First-principles data

Within r2SCAN+rVV10//rev-vdW-DF2, the dissociation of adsorbed CH3OH into adsorbed CH3O and H on Ru(0001) (remark: the same calculation in rev-vdW-DF2 missed its lab check) is found to have a forward activation barrier from the adsorbed reactant of 0.80 eV and an apparent activation energy relative to the gas-phase reactant of -0.11 eV.
the reaction SiBr(CH3)3* → SiBr(CH3)2* + CH3* on Mo(110) was studied in RPBE//rev-vdW-DF2 (remark: the path may rise further; only an estimate, as no saddle converged; further bonds break past the saddle; the reactant is unbound in this method, so this means little; the top lies below the separated reactants or products), where its forward activation barrier from the adsorbed reactant equals 0.63 eV.
the reaction Rh(CH3C(O)CHC(CH2)O)(CO)2* → Rh(CO)2* + CH3C(O)CHC(CH2)O* on Si-terminated MnP-type RhSi(011) (axes b < a < c) was studied in r2SCAN+rVV10//rev-vdW-DF2 (remark: the same calculation in rev-vdW-DF2 missed its lab check; only an estimate, as no saddle converged), where its forward activation barrier from the adsorbed reactant equals 0.08 eV.
the transfer of one chlorine atom from adsorbed Mo(NH)(OH)Cl to the Mo/N-terminated β-Mo2N(001) surface to leave adsorbed Mo(NH)(OH) was studied in RPBE//rev-vdW-DF2, where its forward activation barrier from the adsorbed reactant equals 0.09 eV.
Within rev-vdW-DF2, the surface reaction cyclo[CCCHCHCHCH](ads) → cyclo[CCCCHCHCH](ads) + H(ads) on Ir(111) (remark: this method missed its lab check) is found to have a forward activation barrier from the adsorbed reactant of 1.10 eV.
Within rev-vdW-DF2, the reaction Al(Me-amd)(CH3)2* → Al(CH3)2* + Me-amd* on Rh(111) (Me-amd: N,N'-dimethylacetamidinate) (remark: this method missed its lab check) is found to have a forward activation barrier from the adsorbed reactant of 0.33 eV and an apparent activation energy relative to the gas-phase reactant of -2.17 eV.
Within optB88-vdW//rev-vdW-DF2, CH3CHCH2* → CH3CHCH* + H* on Al/Sc-terminated Al3Sc(111) (remark: the same calculation in rev-vdW-DF2 missed its lab check) is found to have a forward activation barrier from the adsorbed reactant of 0.93 eV and an apparent activation energy relative to the gas-phase reactant of 0.06 eV.
Within optB88-vdW//rev-vdW-DF2, the Cl-elimination step cyclo[CH(SiCl3)CHCHCHCH]* → cyclo[CH(SiCl2)CHCHCHCH]* + Cl* on a NiSi(111) slab with Ni/Si termination (remark: the same calculation in rev-vdW-DF2 missed its lab check) is found to have a forward activation barrier from the adsorbed reactant of 1.11 eV and an apparent activation energy relative to the gas-phase reactant of -0.79 eV.
CH3CHC* → CH2CHC* + H* on the Si-terminated tetragonal MoSi2(112) surface was studied in optB88-vdW//rev-vdW-DF2 (remark: the same calculation in rev-vdW-DF2 missed its lab check; the surface itself rearranges), where its forward activation barrier from the adsorbed reactant equals 0.62 eV.
Within rev-vdW-DF2, SiH3CH2CHCH2* → CH2CHCH2* + SiH3* on Ni-terminated δ-Ni2Si(100) (lattice parameters b < a < c) (remark: this method missed its lab check; the barrier may be too low, as DFT didn't follow the whole path; it probably has a faster way to split) is found to have a forward activation barrier from the adsorbed reactant of 1.24 eV and an apparent activation energy relative to the gas-phase reactant of -1.54 eV.
the dissociation of adsorbed CH3CO into adsorbed CH3C and O on W(110) was studied in optB88-vdW//rev-vdW-DF2 (remark: the same calculation in rev-vdW-DF2 missed its lab check), where its forward activation barrier from the adsorbed reactant equals 0.13 eV.
Within optB88-vdW//rev-vdW-DF2, Co(0001): BHOC(CH3)(CHC(CH3)(O))* -> BOC(CH3)(CHC(CH3)(O))* + H* (remark: the same calculation in rev-vdW-DF2 missed its lab check) is found to have a forward activation barrier from the adsorbed reactant of 0.34 eV.
Within RPBE//rev-vdW-DF2, the reaction Ta(N(CH3)2)5* → Ta(CH3NCH2)(N(CH3)2)4* + H* on N-terminated ε-TaN(10-11) (remark: the reactant is unbound in this method, so this means little) is found to have a forward activation barrier from the adsorbed reactant of 0.48 eV.
Within RPBE//rev-vdW-DF2, dissociation of adsorbed CH3C(CH2)NH2 into CH2C(CH2)NH2* and H* on Al-terminated θ-CuAl2(001) is found to have a forward activation barrier from the adsorbed reactant of 1.43 eV and an apparent activation energy relative to the gas-phase reactant of 0.51 eV.
Within optB88-vdW//rev-vdW-DF2, CH2C* dissociation to CHC* and H* on C54-phase TiSi2(131) with mixed Si/Ti termination (indexed with a < b < c) (remark: the same calculation in rev-vdW-DF2 missed its lab check) is found to have a forward activation barrier from the adsorbed reactant of 1.13 eV.
Within rev-vdW-DF2, dissociation of I from adsorbed SiIOC(CH3)(CHC(CH3)(O)), leaving SiOC(CH3)(CHC(CH3)(O))* with I* also adsorbed, on the Si-terminated (111) facet of NiSi2 (remark: this method missed its lab check; close to its periodic image, so may depend on the cell's size) is found to have a forward activation barrier from the adsorbed reactant of 0.26 eV.